formula & space group & case & theory & remark & specific surface energy [J m-2] \\
\hline
HfCoNiGa & #216 & (110) surface plane, 8.5 Å thick & PET-OMat-S (machine-learned potential) & - & 1.6 \\
α-Sr2VO4 & - & (100) surface plane, 5.7 Å thick & r²SCAN & - & 1.2 \\
InAl4P4As & Imm2 & (100) surface, 7.9 Å film & MS1 & doubtful: it includes the strain energy of another functional's geometry & 0.9 \\
Au5Cu4Ge & #123 & (101) surface plane, 12.2 Å thick & r²SCAN & - & 1.1 \\
KTcO3 & P21/m & (001) surface, 6.5 Å film & GGA-PBEsol & - & 0.1 \\
ScAu3 & #59 & (001) surface plane, 5.0 Å thick & GGA-PBEsol & - & 1.1 \\
Sc6Rh5Ge & #71 & (001) surface plane, 6.8 Å thick & r²SCAN & - & 1.6 \\
B3 LiCl & - & (110) surface plane, 7.7 Å thick & GGA-PBEsol & - & 0.2 \\
Y3PtZn3Si2 & P-62m & (10-10) surface, 5.9 Å film & HSE06 & doubtful: it includes the strain energy of another functional's geometry & 1.5 \\
Al3B2As5 & R3m & (11-20) surface, 5.6 Å film & r²SCAN & - & 0.6 \\
V3Au2 & I4/mmm & (110) surface, 6.5 Å film & r²SCAN+SOC & - & 1.9 \\
YRh2Zn2 & #127 & (101) surface plane, 11.2 Å thick & MACE-MPA-0 (machine-learned potential) & doubtful: the cell, or its vacuum, may be too small for this result & 0.9 \\